compound & space group & method & result \\
\hline
Y$_2$Rh$_5$SnSi$_2$ & P4/mbm, tetragonal & r²SCAN & V$_{zz}$(Y) -5.12 ×10²¹ V/m²; EFG asymmetry (Y) 0.03; V$_{zz}$(Sn) 5.59 ×10²¹ V/m²; EFG asymmetry (Sn) 0.00; V$_{zz}$(Si) -1.90 ×10²¹ V/m²; EFG asymmetry (Si) 0.33 \\
TaNb$_5$Te$_{12}$ & C2/m, monoclinic & r2SCAN+rVV10 & V$_{zz}$(Ta) -19.9 ×10²¹ V/m²; EFG asymmetry (Ta) 0.01; magnitude of e²qQ/h at the Ta site 1525 MHz; highest Ta NQR frequency 327 MHz \\